Computed values

At the r2SCAN+rVV10 with HSE06 band edges level, B2 HoRh(110) deposited on tetragonal ZnSiAs2(110) (remark: this method failed a lab check: a barrier's change between two metals on one substrate; 4f levels left out) shows a Schottky barrier to the conduction band of 0.813 eV and a Schottky barrier to the valence band of 0.881 eV. At the r2SCAN+rVV10 level, Pa-3 PdAs2(100) on Fm-3m HfN(100) shows a work of separation of 2.09 J m-2, a shortest nearest-neighbour distance across the interface of 2.63 Å and a work function of the film minus that of the substrate of 3.07 eV. At the r2SCAN+rVV10 level, HfO2(010) (Pbca) grown on 4H SiC(11-20) shows a work of separation of 4.31 J m-2, a shortest nearest-neighbour distance across the interface of 1.66 Å and an interfacial dipole of -0.274 eV. According to r2SCAN meta-GGA, orthorhombic DyNi4Si (Cmmm) (remark: 4f moments left out) has a magnetization M of 0.00 μB/atom. At the r2SCAN+rVV10 level, rock-salt ScAs (Fm-3m) shows a formation enthalpy of -1.61 eV/atom. In experiments on it, the formation enthalpy is -272.7 kJ/mol (NaCl type, 298 K). According to r2SCAN+rVV10, monolayer Bi2Te3 on TiS2 has a Wad (unrelaxed) of 0.264 J m-2, an interfacial separation d_int of 3.32 Å, a work function Φ of the contact of 5.93 eV and a vacuum level (VL) shift due to the added sheet of -0.482 eV. According to r2SCAN+rVV10, fcc Au(111) grown on trigonal Mg3Nb6O11(0001) has a shortest nearest-neighbour distance across the interface of 2.71 Å and an interfacial dipole of 1.77 eV. According to r2SCAN meta-GGA, orthorhombic BeZnGa4SnGeP8 (Pmn21) has a V/N of 20.1 Å³ per atom. According to r2SCAN+rVV10 with HSE06 band edges, a rock-salt KF(100)/cubic SrN2O6(100) junction has a hole barrier from the film into the substrate of 1.86 eV and an electron barrier from the substrate into the film of 4.48 eV. At the r2SCAN+rVV10 level, tetragonal YNi2Si2 (I4/mmm) (partner: Mg(0001)) shows a work of adhesion to Mg(0001) (r2SCAN+rVV10) of 2.02 J m-2. According to r2SCAN+rVV10, hexagonal ZnO(11-20) grown on cubic BeSe(110) has a work of separation of 0.852 J m-2, a shortest nearest-neighbour distance across the interface of 1.50 Å and an interfacial dipole of -0.915 eV. According to r2SCAN+rVV10 with HSE06 band edges, a rock-salt LiF(100)/tetragonal LaOBr(001) junction has a hole barrier from the film into the substrate of -1.49 eV and an electron barrier from the substrate into the film of 5.34 eV. At the r2SCAN+rVV10 level, the Ru(10-10)/monolayer phosphorene junction (remark: the sheet didn't stay whole) shows a Wad (unrelaxed) of 5.23 J m-2, an interfacial separation d_int of 1.49 Å, a work function Φ of the contact of 4.86 eV and a vacuum level (VL) shift due to the added sheet of -0.446 eV. According to r2SCAN+rVV10 with HSE06 band edges, a rhombohedral Ba3As2O8(01-12)/tetragonal BaTiO3(110) junction has a hole barrier from the film into the substrate of 0.0427 eV and an electron barrier from the substrate into the film of 3.03 eV. According to r2SCAN+rVV10, R-3c AlF3(01-12) on P2/c InNbO4(010) has a work of separation of 1.01 J m-2, a shortest nearest-neighbour distance across the interface of 1.90 Å and an interfacial dipole of 2.72 eV. According to r2SCAN meta-GGA, hexagonal La2O3 (P-3m1) has a magnetization M of 0.00 μB/atom.